1. α-Ga₂O₃, As on the O site, with the pure elements as reservoirs: HSE06 hybrid DFT (remark: an unsure finite-size correction; not checked against measurements) charge-state +7 formation energy (E_F at the VB maximum) -6.66 eV
2. amorphous In-Ga-Zn oxide (In:Ga:Zn = 1:4:1), Ga atom (with a share of the trapped electrons; neighbours O at 1.92, 2.01, 2.04 and 2.11 Å; nearest metal Zn at 2.73 Å; 1.56 Å from the defect) at an O vacancy (charge 0; the missing O was bonded to 2 Ga and 1 Zn; nearest metals Ga at 1.6 Å, Zn at 1.7 Å, Ga at 2.2 Å, Ga at 2.6 Å and In at 3.3 Å): LAK ΔSCF on r2SCAN geometries (remark: not checked against measurements; a learned potential made the glass) ΔBE(Ga 2p) relative to the Ga mean in the defect-free film -0.74 eV
3. vapor-phase conversion of Rh(CH₂CHCH₂)(CO)₂ into Rh(CH₂CHCH₂)Cl₂(CO)₂ via Cl₂ oxidative addition: r2SCAN-D4//ωB97X-D3(BJ) (remark: the same calculation in ωB97M-V missed its lab check on transition metals' reaction enthalpies) ΔH of reaction at 298 K -212.9 kJ mol⁻¹
4. amorphous indium-gallium oxide (1:1 In:Ga), O atom (bonded to 1 In and 2 Ga at 1.91 to 2.11 Å), defect-free, quenched sample 7: HSE06 on r2SCAN geometries (remark: such values missed their lab check; a learned potential made the glass) ¹⁷O quadrupolar coupling constant C_Q 4.30 MHz
5. elementary step AlH₂Cl* → AlH₂* + Cl* on the Al/Cu-terminated η2-CuAl(001) surface, with cell axes ordered b < c < a: r2SCAN+rVV10//rev-vdW-DF2 (remark: the same calculation in rev-vdW-DF2 missed its lab check) E_TS − E_IS, with the adsorbed reactant as initial state 0.46 eV, E_TS relative to the gas-phase reactant -1.89 eV
6. hexagonal NbSi₂ in P6₂22, No. 180, Ir interstitial: r2SCAN meta-GGA (remark: not checked against measurements) Ir defect formation energy (reference: elemental bulk Ir) 2.15 eV
7. added La atom in a-Si₄O₅N₂, Fermi level at mid-gap: PBEsol on r2SCAN geometries (remark: not checked against measurements; a learned potential made the glass) most stable charge state 1 e
8. GaN(0001) covered with ¾ Cl per top-layer Ga, one impact of a neutral 50 eV Ar atom, incident along the normal, on a line that passes 1.65 Å from Cl 1.8 Å above the top and 1.91 Å from Cl 1.8 Å above the top, slab at 0 K, depths below the host's highest atom, negative above it: r2SCAN molecular dynamics (remark: the total energy wasn't well conserved; one trajectory, not a mean) total kinetic energy of the slab atoms after 0.8 fs 0.00 eV, total kinetic energy of the slab atoms after 5 fs 0.00 eV, total kinetic energy of the slab atoms after 9.2 fs 0.00 eV, total kinetic energy of the slab atoms after 13.5 fs 0.11 eV, total kinetic energy of the slab atoms after 18 fs 1.14 eV, total kinetic energy of the slab atoms after 22.9 fs 4.88 eV
9. BaZrO₃ (perovskite, 8 f.u.) with 1 Bi-for-Ba and 1 Li-for-Ba substitutions, lowest arrangement found, stress-free, space group P4mm, pseudocubic axes a ≤ b ≤ c: r2SCAN+rVV10 (remark: this method missed its lab check; the cell is polar, so this may be a frozen ferroelectric's response) soft TO mode frequency for E ∥ a 122 1/cm, polar soft-mode frequency ω_SM along b 122 1/cm, soft-mode frequency (E ∥ c) 216 1/cm, fractional soft-mode contribution to ε_ion along a 0.13, soft-mode fraction of the ionic dielectric tensor component ε_ion,bb 0.13, relative weight of the soft mode in the phonon part of the permittivity (E ∥ c) 0.24
10. reaction Co(iPr-amd)2(g) + 12 O2(g) → Co(s) + 12 CO2(g) + 4 HCN(g) + 15 H2(g), iPr-amd: N,N'-diisopropylacetamidinate: ωB97M-V with measured sublimation enthalpies (remark: this method missed its lab check) reaction enthalpy ΔH at T = 298 K -40.25 eV
11. 4L GaSe (stacking sequence AbbA CaaC AccA CbbC, from the bottom), sites lettered from the bottom, anions in capitals: optB86b-vdW (remark: not checked against measurements; sensitive to the choice of valence shells) interlayer binding energy per unit area per interface 18.68 meV/Å²
12. bare AlN(10-10), surface N atom (bonded to 3 Al, and to C of the adsorbate; 0.1 Å above the adsorbate-free surface's top heavy atom) beside reacted Sn(NMe2)4 (split into C4H12N2Sn (on Al and N), C2H6N (on Al and N) and C2H6N (on Al)), coverage 0.59 per nm²: r2SCAN+rVV10 (remark: other products may be lower) min. N-Al bond distance 1.88 angstrom, longest N-Al bond distance 1.98 angstrom, N(surface)-C(adsorbate) bond distance 1.48 angstrom
13. amorphous Ga-Zn oxide (Ga:Zn = 1:1), O atom (bonded to 3 Ga; 2.80 Å from the defect) at an O vacancy holding one H (charge -1; as H on metal; the missing O was bonded to 1 Ga and 3 Zn; nearest metals Ga at 1.8 Å, Zn at 2.6 Å, Zn at 2.6 Å, Zn at 2.7 Å and Ga at 2.8 Å): LAK on r2SCAN geometries (remark: such values missed their lab check; a learned potential made the glass; metals trap two of the electrons; includes a lasting rearrangement of the glass) ¹⁷O quadrupolar coupling constant C_Q 5.41 MHz
14. interstitial H atom close to the interface of HfO₂/SiO₂ with Si₀.₇₅Ge₀.₂₅(001) pseudomorphically strained to Si, 0.1 Å into the Si0.75Ge0.25 from interface 1, the upper (001) face of Si0.75Ge0.25 against SiO2, bonded to 1 Ge + 1 Si at charge +1, bonded to 1 Si at charge -1: TASK (remark: one site in one model; the same calculation in HSE06 missed its lab check) effective Hubbard correlation energy U of the defect at charge 0 0.07 eV
15. monocation [Ba(C₂H₄NO₂)(H₂O)₈]⁺ in water solution, capped square antiprismatic, singlet, ligand bound by 1 carboxyl O; ligand, in any protonation state: glycinate: ωB97M-V/SMD//B3LYP-D4 with no outer waters Ba–ligand Wiberg bond order (carboxyl O donor) 0.05, lowest Ba–O(H2O) WBI 0.03, WBI_max(Ba–OH₂) 0.04
16. 4H-SiC(112̄0), clean before adsorbing 7.5 H nm⁻², 1.07 nm² cell: r2SCAN+rVV10 number of broken back bonds per cell 0
17. InAlP₂ (P-4m2) with 6.25% Se substitution for P (1.4×10²¹ cm⁻³), ordered alloy, periodic array of neutral dopants, at the undoped r2SCAN lattice, no spin-orbit coupling: TASK on r2SCAN geometries (remark: not checked against measurements) scattering potential of the dopant for conduction electrons (product of cell volume and r.m.s. matrix element, wave vector change 1.11 Å⁻¹, 0.14 eV from the band edge) 84 eV Å³
18. tetragonal MoSi₂ in I4/mmm, No. 139, diffusion of interstitial O: r2SCAN+rVV10 on rescaled r2SCAN geometries (remark: not checked against measurements) classical (001) in-plane migration barrier (no ZPE) 0.91 eV, diffusion barrier in the (001) plane with r2SCAN zero-point correction 0.86 eV
19. isolated P atom on pristine W₂N(001) (tetragonal, prototype β-Mo₂N): rev-vdW-DF2 (remark: the same calculation in r2SCAN+rVV10 missed its lab check on barriers; the surface is metastable, as it has a lower form) hopping barrier along the easiest diffusion direction 2.169 eV, activation energy for surface diffusion by hopping, second-lowest-barrier direction 2.208 eV
20. hydroxylated rutile SnO2(110), with 4.7 terminal OH and 4.7 bridging OH per nm², ordered monolayer of the aminosilane C16H37NSi (O-H* + R-SiMe2(NMe2) → O-SiMe2R* + HNMe2, R = dodecyl), 3.11 molecules per nm², 2 per cell: BEEF-vdW on rev-vdW-DF2 geometries (remark: not checked against measurements; sensitive to the slab's thickness) energy of reaction per attached molecule starting from the unfunctionalised substrate and the gas (negative if downhill) -0.77 eV
21. cubic NW in Pm3̄m, No. 221, Cd on the N site, rich limits set by the pure elements or spontaneous vacancies, ignoring other compounds: PBEsol on r2SCAN geometries (remark: not checked against measurements) defect formation energy of dissolved Cd, W-rich chemical potentials, bulk Cd reference 4.44 eV, defect formation energy of dissolved Cd, N-rich chemical potentials, bulk Cd reference 5.54 eV
22. cubic InP in F4̄3m, No. 216, In-core undissociated 60° dislocation with Si on the P site,, Burgers vector 1/2⟨110⟩, line along ⟨110⟩, glide plane (111), core structure: glide set, with a 5/7 ring and a single period, one defect per 16.7 Å of line: r2SCAN meta-GGA d_NN(Si), bulk, q = -1 2.53 angstrom, Löwdin atomic charge on Si in the bulk (q = -1) -0.29 e
23. rearranged NH₂/NH-functionalized a-Si₃N₄ surface, one impact of a neutral 5 eV O atom, incident along the normal, on a line that passes 1.12 Å from N 4.2 Å below the top and 0.41 Å from Si 5.2 Å below the top, slab at 0 K, at the moment of the greatest force on the projectile: r2SCAN molecular dynamics (remark: one trajectory, not a mean; a learned potential made the glass) force acting on the projectile 14.4 eV/Å, projectile–N nearest-neighbor distance 1.40 angstrom, depth of the impinging particle referenced to the topmost atom of the host (positive downwards) 3.92 angstrom
24. amorphous indium-gallium oxide (3:1 In:Ga), In atom (bonded to 7 O; to 6 O without the defect; 3.82 Å from the defect) at an O vacancy holding two H (charge 0; as two H on metals; the missing O was bonded to 2 In and 2 Ga; nearest metals Ga at 1.8 Å, In at 2.3 Å, Ga at 2.5 Å, In at 2.6 Å and Ga at 3.5 Å): r2SCAN meta-GGA (remark: such values missed their lab check, which had only other elements; a learned potential made the glass) ¹¹⁵In quadrupole coupling C_Q (eQV_zz/h) -221 MHz, asymmetry parameter η of the electric field gradient tensor 0.33
25. adsorbate-free rutile GeO₂(110), recoil ejection of Ge from the surface, kick along the outward normal to the Ge atom, which has 5 Ge-O bonds to the surface and lies 1.48 Å below the highest atom, 1.07 nm² cell at 0 K, one trajectory after a recoil of 15.68 eV: r2SCAN molecular dynamics magnetic moment from the spin density inside the Ge's atomic spheres at a simulation time of 8.43 fs 0.00 μB, magnetic moment from the spin density inside the Ge's atomic spheres at a simulation time of 17.68 fs 0.35 μB, magnetic moment from the spin density inside the Ge's atomic spheres at a simulation time of 25.95 fs 0.01 μB, magnetic moment from the spin density inside the Ge's atomic spheres at a simulation time of 36.53 fs 0.01 μB, magnetic moment from the spin density inside the Ge's atomic spheres at a simulation time of 48.42 fs 0.02 μB, magnetic moment from the spin density inside the Ge's atomic spheres at a simulation time of 60.22 fs 0.13 μB
26. amorphous In-Ga oxide (In:Ga = 1:2), O atom (bonded to 3 Ga; to 1 In and 3 Ga without the defect; 2.49 Å from the defect) at an O vacancy (charge +2; the missing O was bonded to 1 In and 2 Ga; nearest metals Ga at 2.0 Å, Ga at 2.3 Å, In at 2.5 Å, Ga at 2.9 Å and Ga at 3.1 Å): r2SCAN meta-GGA (remark: not checked against measurements; a learned potential made the glass; without the cell's charged background, about 0.2 eV higher per unit of positive charge; with the core hole its sign may differ) O 1s BE shift (initial state only) vs. mean O BE of the defect-free film 1.04 eV, initial-state O 1s core-level binding energy shift relative to the same atom in the defect-free structure 0.39 eV
27. the gas-phase oxidative addition IrCl(CO)2 + CH3CH2I → Ir(C2H5)ClI(CO)2: ωB97X-D3(BJ) r_C–I (broken bond, product geometry) 3.55 angstrom, MBO of the broken C–I bond in the product 0.04, length of the newly formed Ir–C bond in the product 2.08 angstrom, Mayer bond index for the Ir-C bond formed in the product 0.93, length of the newly formed Ir–I bond in the product 2.61 angstrom, Mayer bond index for the Ir-I bond formed in the product 0.81
28. the aqueous cleavage of the Si-Si bond of Si(SiH3)3-SiH3 (a cluster model of silicon) by NH2O⁻, 3 further explicit waters, etchant at 1 mol/L, associative path: ωB97M-V/SMD//B3LYP-D4 (remark: this method missed its lab check) free energy of the product complex with respect to the isolated reactants at 25 °C -41.4 kJ mol⁻¹
29. interstitial molecular O₂ in amorphous indium zinc oxide (In:Zn = 1:2): r2SCAN meta-GGA (remark: a learned potential made the glass; not checked against measurements, and a related check on crystals missed) standard deviation of the transition level ε(0/-2) over void-adjacent sites 0.20 eV, standard deviation of the transition level ε(0/-1) over void-adjacent sites 0.31 eV
30. amorphous gallium-zinc oxide (1:2 Ga:Zn), O atom (bonded to 1 Ga and 3 Zn; 3.99 Å from the defect) at an O vacancy holding one H (charge +1; as H on metal; the missing O was bonded to 1 Ga and 3 Zn; nearest metals Ga at 1.8 Å, Zn at 2.3 Å, Zn at 2.4 Å, Zn at 2.5 Å and Zn at 3.6 Å): r2SCAN meta-GGA (remark: such values missed their lab check; a learned potential made the glass; the sign means little, as η is near 1) ¹⁷O quadrupolar coupling constant C_Q -3.34 MHz, asymmetry parameter η of the electric field gradient tensor 0.96
31. vacant O site near the boundary between non-crystalline La₂O₃ and non-crystalline SiO₂, 2.4 Å into the amorphous La2O3 from interface 1: TASK (remark: one site in one model; the same calculation in HSE06 missed its lab check) +1/0 trap level above the valence band edge of amorphous La₂O₃ 3.76 eV
32. Zn_Si close to the interface of the a-SiO₂/a-InGaZnO₄ heterostructure, model no. 2, 1.9 Å into the amorphous SiO2 from interface 2, at a site bonded to 4 O: TASK (remark: one site in one model; includes a wider rearrangement of the stack; involves a charge at which the stack's own anions bond to each other; not converged with the cell's size; the same calculation in HSE06 missed its lab check) 0/-2 trap level above the valence band edge of amorphous InGaZnO₄ 0.61 eV